Computed values

Task: estimate the DD-r²SCAN result for a gallium interstitial (Ga_i) in zinc blende gallium(III) phosphide (net spin 0 μB at charge +1 and 1 μB at charge 0) (remark: one charge is never the lowest (negative U); one vibration describes it poorly; from an extrapolated curve; such values missed their lab check).
Answer: Huang Rhys factor (charge 0, from the geometry of charge +1) 60

Task: estimate the r²SCAN result for an extra Ni atom in amorphous MgAl2O4 (charge 0, mean over cells) (remark: not checked against measurements; a learned potential made the glass).
Answer: barrier to migrate 10 Å from its lowest site 2.32 eV

Task: estimate the rev-vdW-DF2 result for the band of the O-H stretch of hydrogen-bonded OH bonded to Si (the highest in wavenumber of 3 such; 3 modes per cell) at the reacting site after the step O-H* + HfCl4 → O-HfCl3* + HCl on 4H-SiC(0001), with one OH on each top Si atom (1.0 nm² cell) (remark: an idealized termination; the product may have lower forms).
Answer: harmonic wavenumber (intensity-weighted mean) 3529 cm-1

Q: What does HSE06 give for La on Mo's site in 2H-MoTe2 in P63/mmc?
A: The distance from the La atom to its nearest neighbour, Te (charge -3) is 2.99 Å and the displacement of the La atom from the lattice site (charge -3) is 0.02 Å.